Simulation summary

At the r2SCAN level, a Si dangling bond (backed by two C and one O) with added H near the interface of SiO2 on 3C-SiC(001) (0.8 Å into the 3C-SiC from interface 2) (remark: one site in one model; a lower structure may be missing; the same calculation in HSE06 missed its lab check) shows a binding energy (positive if bound) relative to interstitial H 3.5 Å into the 3C-SiC (Fermi level at the VBM of 3C-SiC) of 0.55 eV, a binding energy (positive if bound) relative to interstitial H 3.5 Å into the 3C-SiC (Fermi level at mid-gap of 3C-SiC) of 2.27 eV and a binding energy (positive if bound) relative to interstitial H 3.5 Å into the 3C-SiC (Fermi level at the CBM of 3C-SiC) of 3.01 eV.